First-principles data

ωB97M-V/C-PCM//B3LYP-D4 predicts that the Si(OH)3-NH2 + H3O⁺ acid hydrolysis reaction in water (Si–N cleavage, silicon nitride cluster model) (extra explicit waters: 2, etchant: 1 M, mechanism: associative) (remark: this method missed its lab check) has a G(reactant complex) − G(separated reactants) at 25 °C of -30.7 kJ/mol, a relative Gibbs energy of TS1 (Si-O formation, 25 °C, separated reactants taken as zero) of -27.5 kJ/mol, a G_rel of the intermediate (adduct, 25 °C, separated reactants as reference) of -36.7 kJ/mol, a Gibbs free energy of TS2 (Si–N bond cleavage with 4 H transfers) relative to the separated reactants at 25 °C of -1.2 kJ/mol and a Gibbs free energy change from the separated reactants to the product complex at 25 °C of -98.4 kJ/mol.
r2SCAN-D4/SMD//B3LYP-D4 predicts that aqueous Si–Ge hydrolysis (cluster: Si(GeH3)(OH)2-GeH3, model for: SiGe, reagent: H2O, assisting species: NH3) (extra explicit waters: 3, etchant: 1 M, mechanism: associative) (remark: this method missed its lab check) has a G(reactant complex) − G(separated reactants) at 25 °C of -1.4 kJ/mol, a relative free energy ΔG of the adduct IM1 at 25 °C (separated reactants taken as zero) of 51.7 kJ/mol, a Gibbs energy of the 2nd intermediate with respect to the infinitely separated reactants at 25 °C (bond ruptured, new group attached to the centre) of -9.5 kJ/mol, a Gibbs energy ΔG of transition state 3 (hydrogen transfer step) with respect to infinitely separated reactants at 25 °C of -4.7 kJ/mol and a Gibbs free energy change from the separated reactants to the product complex at 25 °C of -86.0 kJ/mol.
LC-ωPBE-D3(BJ)/SMD//B3LYP-D4 predicts that the aqueous cleavage of the In-O bond of [In(OH)3-OSi(OH)3]⁻ (a cluster model of a silicate of In) by H2O2 (keeping its O-O bond) (3 extra explicit H2O, [etchant] = 1 M, incoming ligand coordinates to the metal first) (remark: this method missed its lab check; includes the metal's uptake of water; the metal may hold too few waters; forms with a further bridge, which can be much lower, were left out) has a G(reactant complex) − G(separated reactants) at 25 °C of -2.9 kJ/mol, a relative Gibbs energy of TS1 (In-O formation, 25 °C, separated reactants taken as zero) of 4.6 kJ/mol, a Gibbs energy change at 25 °C from the separated reactants to the first intermediate (bond uncleaved, metal bearing a new group other than water) of 4.0 kJ/mol, a ΔG(separated reactants → TS2) at 25 °C with 2 H transfers in TS2 of 33.1 kJ/mol, a ΔG of the second intermediate vs. separated reactants (bond intact, new ligand other than H2O on the metal, 25 °C) of 26.2 kJ/mol and a Gibbs energy ΔG of the In–O bond-breaking transition state TS3 at 25 °C referenced to infinitely separated reactants of 32.2 kJ/mol.
r2SCAN-D4/SMD//B3LYP-D4 predicts that Ge-Sn bond breaking by HF2⁻(aq) in GeSn modeled as a GeF3-SnH3 cluster (extra explicit waters: 3, etchant: 1 M, mechanism: associative) (remark: this method missed its lab check) has a G(reactant complex) − G(separated reactants) at 25 °C of 20.1 kJ/mol, an activation free energy ΔG‡ from the isolated reactants to TS1 at 25 °C (H transfer with formation of the Ge-F bond) of 21.7 kJ/mol, a relative free energy ΔG of the adduct IM1 at 25 °C (separated reactants taken as zero) of -4.3 kJ/mol, a relative Gibbs energy of TS2 (Ge-F formation and H transfer, 25 °C, separated reactants = 0) of 12.9 kJ/mol, a free energy of intermediate 2 (an adduct) with respect to the isolated reactants at 25 °C of 2.8 kJ/mol and a Gibbs energy ΔG of the Ge–Sn bond-breaking transition state TS3 at 25 °C referenced to infinitely separated reactants of 88.4 kJ/mol.
PBE0-D3(BJ)/SMD//B3LYP-D4 gives the aqueous cleavage of the Si-N bond of Si(OPO(OH)2)(OH)2-NHSiH3 (a cluster model of nitride in phosphoric acid) by OH⁻ (3 further explicit waters, etchant at 1 mol/L, associative path) (remark: this method missed its lab check) a G(reactant complex) − G(separated reactants) at 25 °C of -95.6 kJ/mol, an activation free energy ΔG‡ from the isolated reactants to TS1 at 25 °C (H transfer with formation of the Si-O bond) of -33.2 kJ/mol, a G_rel of the intermediate (adduct, 25 °C, separated reactants as reference) of -89.5 kJ/mol, a Gibbs energy of the Si–N cleavage transition state (TS2) at 25 °C measured from the reactants at infinite separation of -72.6 kJ/mol and a Gibbs free energy change from the separated reactants to the product complex at 25 °C of -119.1 kJ/mol.
LC-ωPBE-D3(BJ)/SMD//B3LYP-D4 predicts that Si-C bond breaking by OH⁻ in the water-solvated Si(CH3)2(OH)-CH3 cluster model of a low-permittivity organosilicate (extra explicit H2O: 3, etchant: 1 mol/L, pathway: direct, no adduct) (remark: this method missed its lab check) has a G(reactant complex) − G(separated reactants) at 25 °C of 10.5 kJ/mol, a Gibbs energy of the transition state relative to the separated reactants (Si-O forms, Si-C breaks and H transfer, 25 °C) of 161.8 kJ/mol and a Gibbs free energy change from the separated reactants to the product complex at 25 °C of -86.1 kJ/mol.
ωB97M-V/C-PCM//B3LYP-D4 predicts that the aqueous-phase reaction of OH⁻ with the hydrogen-terminated Si10 cage that cleaves the SiH2-Si bond at an edge site representing the (100) surface (extra explicit waters: 3, etchant: 1 M, mechanism: associative) (remark: this method missed its lab check) has a G(reactant complex) − G(separated reactants) at 25 °C of 38.4 kJ/mol, a relative Gibbs energy of TS1 (Si-O formation, 25 °C, separated reactants taken as zero) of 45.2 kJ/mol, a relative free energy ΔG of the adduct IM1 at 25 °C (separated reactants taken as zero) of 15.2 kJ/mol, a ΔG_TS2 (Si-Si breaking, T = 25 °C, relative to the free reactants) of 42.6 kJ/mol, a Gibbs energy of the 2nd intermediate with respect to the infinitely separated reactants at 25 °C (bond ruptured, new group attached to the centre) of 9.6 kJ/mol and a Gibbs energy ΔG of transition state 3 (hydrogen transfer step) with respect to infinitely separated reactants at 25 °C of 25.8 kJ/mol.
PBE0-D3(BJ)/SMD//B3LYP-D4 gives the aqueous etch step in which acetic acid breaks the Mo-O bond of the MoO3 model cluster MoO2(OH)-OMoO2OH (3 extra explicit H2O, [etchant] = 1 M, incoming ligand coordinates to the metal first) (remark: this method missed its lab check; includes the metal's uptake of water; the metal may hold too few waters; forms with a further bridge, which can be much lower, were left out) a G(reactant complex) − G(separated reactants) at 25 °C of -4.1 kJ/mol, a Gibbs energy change at 25 °C from the separated reactants to the first intermediate (bond uncleaved, metal bearing a new group other than water) of -0.8 kJ/mol, a free energy of the second transition state (formation of the Mo–O bond) relative to the isolated reactants at 25 °C of 26.6 kJ/mol, a ΔG of the second intermediate vs. separated reactants (bond intact, new ligand other than H2O on the metal, 25 °C) of 6.6 kJ/mol, a Gibbs energy ΔG of transition state 3 (hydrogen transfer step) with respect to infinitely separated reactants at 25 °C of 18.4 kJ/mol and a Gibbs free energy at 25 °C of the 3rd intermediate (bond uncleaved, newly coordinated non-aqua ligand on the metal) minus that of the isolated reactants of 22.1 kJ/mol.
ωB97M-V/SMD//B3LYP-D4 predicts that F⁻-induced Ge–Si bond scission in the SiGe model cluster GeH2(SiH3)-SiH3 in water (extra explicit H2O: 3, etchant: 1 mol/L, pathway: direct, no adduct) (remark: this method missed its lab check) has a G(reactant complex) − G(separated reactants) at 25 °C of 36.4 kJ/mol, a Gibbs energy of the first transition state relative to the separated reactants (Ge-F forms, Ge-O forms and Ge-Si breaks, 25 °C) of 168.5 kJ/mol, a relative Gibbs energy ΔG of the intermediate (bond cleaved, incoming group bound to the central atom, 25 °C, separated reactants as zero) of 163.0 kJ/mol, a relative Gibbs energy of TS2 (hydrogen transfer, 25 °C, separated reactants as zero) of 165.1 kJ/mol and a Gibbs free energy change from the separated reactants to the product complex at 25 °C of 54.2 kJ/mol.
PBE0-D3(BJ)/SMD//B3LYP-D4 predicts that HF attack on a GaCl2(H2O)-NH2 cluster representing GaN with Ga–N bond rupture in aqueous medium (3 extra explicit H2O, [etchant] = 1 M, incoming ligand coordinates to the metal first) (remark: this method missed its lab check; includes the metal's uptake of water; the metal may hold too few waters) has a G(reactant complex) − G(separated reactants) at 25 °C of 9.2 kJ/mol, an activation free energy ΔG‡ from the isolated reactants to TS1 at 25 °C (H transfer with formation of the Ga-F bond) of 36.3 kJ/mol, a ΔG of the intermediate vs. separated reactants (bond intact, new ligand other than H2O on the metal, 25 °C) of -0.6 kJ/mol, a G_rel of transition state 2 (H transfer and Ga–N bond rupture, 25 °C, zero at the isolated reactants) of 48.8 kJ/mol and a Gibbs free energy change from the separated reactants to the product complex at 25 °C of -10.0 kJ/mol.
LC-ωPBE-D3(BJ)/SMD//B3LYP-D4 predicts that the SiF3-N(SiH3)2 + H3O⁺ acid hydrolysis reaction in water (Si–N cleavage, silicon nitride cluster model) (extra explicit waters: 3, etchant: 1 M, mechanism: associative) (remark: this method missed its lab check) has a G(reactant complex) − G(separated reactants) at 25 °C of 37.5 kJ/mol, a relative Gibbs energy of TS1 (Si-O formation, 25 °C, separated reactants taken as zero) of 60.6 kJ/mol, a relative free energy ΔG of the adduct IM1 at 25 °C (separated reactants taken as zero) of 54.5 kJ/mol, a free energy of intermediate 2 (an adduct) with respect to the isolated reactants at 25 °C of 58.7 kJ/mol, a Gibbs energy ΔG of transition state 3 (hydrogen transfer step) with respect to infinitely separated reactants at 25 °C of 65.4 kJ/mol and a Gibbs free energy of the third intermediate (adduct) relative to the separated reactants at 25 °C of 28.7 kJ/mol.
ωB97M-V/SMD//B3LYP-D4 gives Sn-O bond breaking by acid hydrolysis (H3O⁺, aqueous) in the Sn(OH)2F-OSn(OH)3 cluster model of SnO2 (reactants plus 3 explicit H2O, etchant conc. 1 M, hydrolysis route) (remark: this method missed its lab check; includes the metal's uptake of water; the metal may hold too few waters; forms with a further bridge, which can be much lower, were left out) a G(reactant complex) − G(separated reactants) at 25 °C of -89.9 kJ/mol, a ΔG‡ (Sn–O cleavage, 25 °C, vs. separated reactants) of -44.4 kJ/mol and a Gibbs free energy change from the separated reactants to the product complex at 25 °C of -78.6 kJ/mol.